Calculated properties

DFT (r2SCAN) run on TaIr3Pd2 (P4mm), (0 0 1) slab finished: surface energy = 1.62 J/m²
DFT (r2SCAN) run on Ge2Si (Imma), (1 0 5) slab finished: surface energy = 1.29 J/m²
DFT (r2SCAN) run on SbO(PO4) (C2/c), (1 1 0) slab finished: surface energy = 1.02 J/m²
DFT (r2SCAN) run on Ho2Ge2O7 (C2/m), (1 3 2) slab finished: surface energy = 1.20 J/m²